Calculated properties

Compound  System  Functional  Remark  Result
pair of neutral Na and Mo atoms in vacuum  collision: head-on, energy: CM frame, electronic state: lowest found  scalar-relativistic CCSD(T)  not checked against measurements; less sure, as one determinant describes the pair poorly  distance of closest approach (at 1 eV) 2.095 Å; distance of closest approach (at 3 eV) 1.870 Å
single gas-phase pair of neutral Kr atoms  collision: head-on, energy: CM frame, electronic state: lowest found  scalar-relativistic r2SCAN  this method missed its lab check on noble gases' repulsion below 80 eV  distance of closest approach (at 1000 eV) 0.624 Å; distance of closest approach (at 3000 eV) 0.4389 Å
pair of neutral Li and Fe atoms in vacuum  collision: head-on, energy: CM frame, electronic state: lowest found  scalar-relativistic r2SCAN  not checked against measurements  distance of closest approach (at 1 eV) 1.534 Å; distance of closest approach (at 3 eV) 1.337 Å; distance of closest approach (at 10 eV) 1.066 Å; distance of closest approach (at 30 eV) 0.838 Å; distance of closest approach (at 100 eV) 0.609 Å; distance of closest approach (at 300 eV) 0.4163 Å
an isolated pair of neutral I and Ba atoms  lowest electronic state found, head-on collision, by centre-of-mass energy  scalar-relativistic CCSD(T)  not checked against measurements  distance of closest approach (at 1 eV) 2.327 Å; distance of closest approach (at 3 eV) 2.227 Å; distance of closest approach (at 10 eV) 2.013 Å; distance of closest approach (at 30 eV) 1.730 Å; distance of closest approach (at 100 eV) 1.361 Å; distance of closest approach (at 300 eV) 1.043 Å
pair of neutral C and Zr atoms in vacuum  collision: head-on, energy: CM frame, electronic state: lowest found  scalar-relativistic Hartree-Fock  not checked against measurements  distance of closest approach (at 1 eV) 1.446 Å; distance of closest approach (at 3 eV) 1.374 Å; distance of closest approach (at 10 eV) 1.223 Å; distance of closest approach (at 30 eV) 1.042 Å; distance of closest approach (at 100 eV) 0.818 Å; distance of closest approach (at 300 eV) 0.606 Å
an isolated pair of neutral Cr and Zn atoms  lowest electronic state found, head-on collision, by centre-of-mass energy  scalar-relativistic LDA  not checked against measurements  distance of closest approach (at 1000 eV) 0.525 Å; distance of closest approach (at 3000 eV) 0.3693 Å
pair of neutral V and Xe atoms in vacuum  collision: head-on, energy: CM frame, electronic state: lowest found  scalar-relativistic ωB97M-V  not checked against measurements  distance of closest approach (at 1 eV) 2.376 Å; distance of closest approach (at 3 eV) 2.091 Å; distance of closest approach (at 10 eV) 1.775 Å; distance of closest approach (at 30 eV) 1.474 Å; distance of closest approach (at 100 eV) 1.150 Å; distance of closest approach (at 300 eV) 0.877 Å
pair of neutral Sc and Hg atoms in vacuum  collision: head-on, energy: CM frame, electronic state: lowest found  scalar-relativistic LDA  not checked against measurements  distance of closest approach (at 1 eV) 2.161 Å; distance of closest approach (at 3 eV) 1.969 Å; distance of closest approach (at 10 eV) 1.696 Å; distance of closest approach (at 30 eV) 1.419 Å; distance of closest approach (at 100 eV) 1.120 Å; distance of closest approach (at 300 eV) 0.873 Å
an isolated pair of neutral Li and Cs atoms  lowest electronic state found, head-on collision, by centre-of-mass energy  scalar-relativistic CCSD(T)  not checked against measurements; less sure, as one determinant describes the pair poorly  distance of closest approach (at 1 eV) 2.253 Å; distance of closest approach (at 3 eV) 1.876 Å
pair of neutral Br and Au atoms in vacuum  collision: head-on, energy: CM frame, electronic state: lowest found  scalar-relativistic PBE0  not checked against measurements  distance of closest approach (at 1 eV) 1.853 Å; distance of closest approach (at 3 eV) 1.778 Å; distance of closest approach (at 10 eV) 1.626 Å; distance of closest approach (at 30 eV) 1.425 Å; distance of closest approach (at 100 eV) 1.172 Å; distance of closest approach (at 300 eV) 0.941 Å
pair of neutral Zn and Te atoms in vacuum  collision: head-on, energy: CM frame, electronic state: lowest found  scalar-relativistic ωB97M-V  not checked against measurements  distance of closest approach (at 1 eV) 1.951 Å; distance of closest approach (at 3 eV) 1.824 Å; distance of closest approach (at 10 eV) 1.612 Å; distance of closest approach (at 30 eV) 1.375 Å; distance of closest approach (at 100 eV) 1.108 Å; distance of closest approach (at 300 eV) 0.882 Å
pair of neutral Ne and Sn atoms in vacuum  collision: head-on, energy: CM frame, electronic state: lowest found  scalar-relativistic MP2  not checked against measurements  distance of closest approach (at 1 eV) 2.066 Å; distance of closest approach (at 3 eV) 1.777 Å; distance of closest approach (at 10 eV) 1.480 Å; distance of closest approach (at 30 eV) 1.233 Å; distance of closest approach (at 100 eV) 0.975 Å; distance of closest approach (at 300 eV) 0.726 Å
pair of neutral Sr and Lu atoms in vacuum  collision: head-on, energy: CM frame, electronic state: lowest found  scalar-relativistic LDA  not checked against measurements  distance of closest approach (at 1 eV) 2.397 Å; distance of closest approach (at 3 eV) 2.117 Å; distance of closest approach (at 10 eV) 1.778 Å; distance of closest approach (at 30 eV) 1.485 Å; distance of closest approach (at 100 eV) 1.179 Å; distance of closest approach (at 300 eV) 0.928 Å
pair of neutral He and Fe atoms in vacuum  collision: head-on, energy: CM frame, electronic state: lowest found  scalar-relativistic ωB97M-V  not checked against measurements  distance of closest approach (at 1000 eV) 0.2191 Å; distance of closest approach (at 3000 eV) 0.1178 Å
pair of neutral H and Re atoms in vacuum  collision: head-on, energy: CM frame, electronic state: lowest found  scalar-relativistic MP2  not checked against measurements; lacks spin-orbit coupling, which matters here  distance of closest approach (at 1 eV) 1.197 Å; distance of closest approach (at 3 eV) 1.114 Å; distance of closest approach (at 10 eV) 0.954 Å; distance of closest approach (at 30 eV) 0.761 Å; distance of closest approach (at 100 eV) 0.545 Å
pair of neutral Sr and Tc atoms in vacuum  collision: head-on, energy: CM frame, electronic state: lowest found  scalar-relativistic r2SCAN  not checked against measurements; r2SCAN's free Tc atom has a configuration that isn't the lowest in CCSD(T)  distance of closest approach (at 1 eV) 1.957 Å; distance of closest approach (at 3 eV) 1.818 Å; distance of closest approach (at 10 eV) 1.614 Å; distance of closest approach (at 30 eV) 1.399 Å; distance of closest approach (at 100 eV) 1.140 Å; distance of closest approach (at 300 eV) 0.906 Å
pair of neutral Sc and Zr atoms in vacuum  collision: head-on, energy: CM frame, electronic state: lowest found  scalar-relativistic ωB97M-V  not checked against measurements  distance of closest approach (at 1000 eV) 0.569 Å; distance of closest approach (at 3000 eV) 0.3901 Å
pair of neutral N and Si atoms in vacuum  collision: head-on, energy: CM frame, electronic state: lowest found  scalar-relativistic ωB97M-V  not checked against measurements  distance of closest approach (at 1 eV) 1.219 Å; distance of closest approach (at 3 eV) 1.179 Å; distance of closest approach (at 10 eV) 1.085 Å; distance of closest approach (at 30 eV) 0.938 Å; distance of closest approach (at 100 eV) 0.699 Å; distance of closest approach (at 300 eV) 0.4825 Å
pair of neutral O and Ta atoms in vacuum  collision: head-on, energy: CM frame, electronic state: lowest found  scalar-relativistic CCSD(T)  not checked against measurements; lacks spin-orbit coupling, which matters here  distance of closest approach (at 1 eV) 1.294 Å; distance of closest approach (at 3 eV) 1.265 Å; distance of closest approach (at 10 eV) 1.188 Å; distance of closest approach (at 30 eV) 1.057 Å; distance of closest approach (at 100 eV) 0.861 Å
an isolated pair of neutral Ge and Pd atoms  lowest electronic state found, head-on collision, by centre-of-mass energy  scalar-relativistic PBE0  not checked against measurements  distance of closest approach (at 1 eV) 1.750 Å; distance of closest approach (at 3 eV) 1.678 Å; distance of closest approach (at 10 eV) 1.532 Å; distance of closest approach (at 30 eV) 1.342 Å; distance of closest approach (at 100 eV) 1.102 Å; distance of closest approach (at 300 eV) 0.868 Å
an isolated pair of neutral Al and Pd atoms  lowest electronic state found, head-on collision, by centre-of-mass energy  scalar-relativistic Hartree-Fock  not checked against measurements  distance of closest approach (at 1 eV) 1.786 Å; distance of closest approach (at 3 eV) 1.665 Å; distance of closest approach (at 10 eV) 1.465 Å; distance of closest approach (at 30 eV) 1.247 Å; distance of closest approach (at 100 eV) 0.998 Å; distance of closest approach (at 300 eV) 0.757 Å
pair of neutral Nb and Mo atoms in vacuum  collision: head-on, energy: CM frame, electronic state: lowest found  scalar-relativistic ωB97M-V  not checked against measurements  distance of closest approach (at 1000 eV) 0.666 Å; distance of closest approach (at 3000 eV) 0.4729 Å
pair of neutral Be and Se atoms in vacuum  collision: head-on, energy: CM frame, electronic state: lowest found  scalar-relativistic r2SCAN  not checked against measurements  distance of closest approach (at 1000 eV) 0.3188 Å; distance of closest approach (at 3000 eV) 0.1903 Å